With r2SCAN, we obtain for the (100) surface of Pd2ZnIn2 in P4/mbm (3.4 Å film) a vacuum work function of 4.30 eV.
Calculations on the (10-11) facet of IrPd2Sn4 intermetallic in R-3m (thickness t = 10.8 Å) with HSE12 yield a vacuum work function of 4.31 eV.
With PBEsol, we obtain for the (110) facet of Hf2CuGa intermetallic in Fm-3m (thickness t = 6.9 Å) a vacuum work function of 4.34 eV.
As measured, CrSi (P213) has a work function of 3.47 eV (298 K). Calculations on the (101) facet of chromium monosilicide (CrSi) in P4/nmm (thickness t = 10.3 Å) with HSE06 yield a vacuum work function of 4.87 eV.
Calculations on the (010) facet of Sc5As4Se in Immm (thickness t = 5.4 Å) with BEEF-vdW yield a vacuum work function of 3.86 eV.
With TM, we obtain for the (110) facet of Sc2ZrPd intermetallic in P4/mmm (thickness t = 11.6 Å) a vacuum work function of 3.56 eV.
Calculations on the (100) facet of Mg2Ag2In intermetallic in P4/mbm (thickness t = 11.3 Å) with PBEsol yield a vacuum work function of 3.81 eV.
With LDA, we obtain for the (10-10) facet of Ba2Al intermetallic in P-62m (thickness t = 7.6 Å) (remark: doubtful) a vacuum work function of 0.80 eV.
Calculations on a (10-10) film of Zr6VGa2 (about 13 Å thick (on the ordered crystal's own axes), with Sn for the outermost Ga) with HISS yield a vacuum work function of 3.86 eV.
Calculations on the (11-20) facet of SrCaAu2Sn2 intermetallic in P-3m1 (thickness t = 9.6 Å) with PBEsol yield a vacuum work function of 3.90 eV.
With HISS, we obtain for the (11-20) facet of V2CS in R-3m (thickness t = 4.6 Å) (remark: doubtful: this k-mesh is coarse for a metal) a vacuum work function of 4.25 eV.
With PBEsol, we obtain for the (010) facet of ZrCuSn intermetallic in Pnma (thickness t = 6.5 Å) a vacuum work function of 4.27 eV.